Simulation summary

We ran ωB97X-D3(BJ) on the gas-phase ligand exchange RuOF4 + BCl3 → RuOClF3 + BCl2F and found that its new Ru–Cl bond length in the first product is 2.20 Å, its Mayer bond index for the Ru-Cl bond formed in the first product is 1.06, its Hirshfeld atomic charge of ruthenium in product 1 is 0.91 e, its length of the new boron–fluorine bond in the second reaction product is 1.32 Å, its Mayer bond order (MBO) of the newly formed B–F bond in the second product is 1.27 and its q$_{Hirshfeld}$(B) in product 2 is 0.25 e.

We ran ωB97X-D3(BJ) on the first-order saddle point on the gas-phase ligand-exchange pathway from RuCl₄ + SiH(CH₃)₃ to RuHCl₃ + SiCl(CH₃)₃ (singlet path) and found that its length of the Ru-Cl bond being cleaved is 2.24 Å, its Mayer bond order of the breaking Ru–Cl bond is 0.81, its length of the Si-H bond being cleaved is 1.82 Å, its Mayer bond order of the breaking Si–H bond is 0.28, its Ru···H separation in the nascent bond is 1.61 Å and its Ru–H Mayer bond order (forming bond) is 0.59.